Computed values

1. Sn3Sb2As [I4/mmm, No. 139]: r²SCAN+rVV10 electronic DOS at the Fermi energy 0.36 per eV per atom
2. Au6YLa5 [Immm, No. 71]: r²SCAN ρλ along the worst axis 16.7 ×10⁻¹⁶ Ω m²
3. Rh6Sn5B2 [P-62m], 119Sn Mössbauer spectrum: r²SCAN mean IS (vs. CaSnO3 or SnO2) 1.79 mm/s
4. EuSb2O6 [P-31m, No. 162]: r²SCAN V/N 14.4 Å³ per atom
5. In3TaO7 [P-1]: r²SCAN mean net atomic charge of In from Bader analysis 2.00 e, mean net atomic charge of Ta from Bader analysis 3.05 e, mean net atomic charge of O from Bader analysis -1.29 e
6. Ga2InPtLa [P4/nmm, No. 129]: r²SCAN minimum Pt–Ga interatomic distance 2.43 angstrom, minimum In–Ga interatomic distance 2.85 angstrom, minimum La–Ga interatomic distance 3.32 angstrom
7. PtS2Cl8 [P21/c, No. 14]: r²SCAN+rVV10 E(VB) − E(VB−1) 0.00 eV
8. Rb3TeBr [Pnma, No. 62]: r²SCAN+rVV10 electron occupation of the 4p subshell per rubidium atom 6.0, Rb 4p-band center vs. VBM (occupied states) -11.22 eV, electron occupation of the 5s subshell per tellurium atom 1.8, Te 5s-band center vs. VBM (occupied states) -8.71 eV, electron occupation of the 5p subshell per tellurium atom 5.4, Te 5p-band center vs. VBM (occupied states) -0.34 eV
9. HfCr2Tl3Se6 [C2/m, No. 12]: r²SCAN electronic DOS at the Fermi energy 0.20 per eV per atom
10. CuIr5Y6 [Immm, No. 71]: r²SCAN PDOS(EF) of yttrium 4d orbitals per eV per atom of Y 0.33, PDOS(EF) of iridium 5d orbitals per eV per atom of Ir 0.34, PDOS(EF) of copper 3d orbitals per eV per atom of Cu 0.11
11. La2Cu4GaAl3 [P-4m2]: r²SCAN incompressibility 89 GPa
12. Al3Mn2V3 [Immm, No. 71]: r²SCAN PDOS(EF) of vanadium 3d orbitals per eV per atom of V 0.58, PDOS(EF) of manganese 3d orbitals per eV per atom of Mn 0.39, PDOS(EF) of aluminum 3p orbitals per eV per atom of Al 0.16
13. TaHfCa2As4 [P2/m, No. 10]: r²SCAN unscreened intraband plasma energy 3.49 eV, lowest bare plasma energy over all polarisations 2.30 eV, energy of the lowest plasmon mode 17.39 eV, αs (opaque sample) 59 %, visible light transmittance of a 10 nm film 44 %, energy width ΔE of the hyperbolic window 0.00 eV
14. Fe6TmGe6 [Immm, No. 71]: r²SCAN PDOS(EF) of thulium 5d orbitals per eV per atom of Tm 0.46, PDOS(EF) of iron 3d orbitals per eV per atom of Fe 0.48, PDOS(EF) of germanium 4s orbitals per eV per atom of Ge 0.034, PDOS(EF) of germanium 4p orbitals per eV per atom of Ge 0.15
15. C11H14O4 [P21, No. 4]: r²SCAN+rVV10 E(VB) − E(VB−1) 0.01 eV
16. Zn5Co5Sc2 [Pmmm, No. 47]: r²SCAN calculated band gap 0.00 eV
17. AgH4F5 [I41/a, No. 88]: r²SCAN E_f -1.57 eV/atom
18. L10 ZnPt [P4/mmm, No. 123]: r²SCAN EFG tensor eigenvalue Vzz for Zn -2.16 ×10²¹ V/m², asymmetry parameter η of the Zn EFG tensor 0.00, modulus of the zinc nuclear quadrupole coupling e²Qq/h 6.38 MHz, highest pure quadrupole resonance frequency of zinc 1.91 MHz
19. Na2LiP [P63/mmc]: r²SCAN EFG tensor eigenvalue Vzz for Na -0.40 ×10²¹ V/m², asymmetry parameter η of the Na EFG tensor 0.00, modulus of the sodium nuclear quadrupole coupling e²Qq/h 1.02 MHz, highest pure quadrupole resonance frequency of sodium 0.508 MHz, EFG tensor eigenvalue Vzz for Li 0.31 ×10²¹ V/m², asymmetry parameter η of the Li EFG tensor 0.00
20. Pd3Na4O8 [R-3m, No. 166]: r²SCAN average electron effective mass 1.80 m_e
21. BaH2Te2O8 [P21/c, No. 14]: r²SCAN energy above the convex hull 0.0 meV/atom, atomisation energy per atom 4.07 eV/atom, ρ 5.10 g/cm³, E_form (SOC) -1.448 eV/atom
22. NiY6Se3S2 [C2/m, No. 12]: r²SCAN interband part of Im ε(ω) at a photon energy of 0.5 eV 45, interband part of Im ε(ω) at a photon energy of 0.75 eV 29, interband part of Im ε(ω) at a photon energy of 1 eV 21, interband part of Im ε(ω) at a photon energy of 1.25 eV 16, interband part of Im ε(ω) at a photon energy of 1.5 eV 11, interband part of Im ε(ω) at a photon energy of 2 eV 6.1
23. Sr4Ru6O18Cl [I23]: r²SCAN modulus of the ruthenium nuclear quadrupole coupling e²Qq/h 44.6 MHz, highest pure quadrupole resonance frequency of ruthenium 12.4 MHz, EFG tensor eigenvalue Vzz for Cl 0.08 ×10²¹ V/m², asymmetry parameter η of the Cl EFG tensor 0.00, modulus of the chlorine nuclear quadrupole coupling e²Qq/h 0.153 MHz, highest pure quadrupole resonance frequency of chlorine 0.076 MHz
24. W2VTe2Se4 [P3m1, No. 156]: r²SCAN+rVV10 ρ 7.99 g/cm³
25. La4GeP2S [P2/m, No. 10]: r²SCAN+rVV10 electron occupation of the 5d subshell per lanthanum atom 2.0, electron occupation of the 4f subshell per lanthanum atom 0.2, centre of gravity of the occupied La 4f states with respect to the Fermi energy -1.62 eV, electron occupation of the 4s subshell per germanium atom 1.4, centre of gravity of the occupied Ge 4s states with respect to the Fermi energy -7.18 eV, electron occupation of the 4p subshell per germanium atom 3.1
26. Ti2TaW [Imma]: r²SCAN Re εr at 633 nm wavelength -1.9, imaginary dielectric function ε2(633 nm) 18
27. PaBi2NaS6 [R3, No. 146]: r²SCAN+rVV10 electron effective mass mn* (density of states) 19 m_e, effective density of states for electrons at T = 300 K 2.1e+21 cm⁻³, energy separation to the next conduction band 0.07 eV, hole mass 0.81 m_e, hole density-of-states effective mass 0.79 m_e, VB effective density of states at 300 K 1.8e+19 cm⁻³
28. Cu2O5As [Pc, No. 7]: r²SCAN mean net atomic charge of Cu from Bader analysis 1.36 e, mean net atomic charge of As from Bader analysis 2.81 e, mean net atomic charge of O from Bader analysis -1.10 e
29. IrTa2B2 [Immm, No. 71], 193Ir nuclear gamma resonance (NGR) spectrum: r²SCAN Ir isomer shift δ (vs. Ir metal) 0.89 mm/s
30. RhNi3Y2As4 [P-4m2, No. 115]: r²SCAN E_f -0.87 eV/atom
31. CdPd5Se [P4/mmm, No. 123]: r²SCAN unscreened intraband plasma energy 3.16 eV, lowest bare plasma energy over all polarisations 3.02 eV, localised surface plasmon Q factor (−ε1/ε2) for 633 nm light 0.39, αs (opaque sample) 36 %, visible light transmittance of a 10 nm film 24 %, energy width ΔE of the hyperbolic window 0.00 eV
32. MoLiCsBr6 [C2, No. 5]: HSE largest sphere-integrated Mo moment magnitude 1.52 Bohr magnetons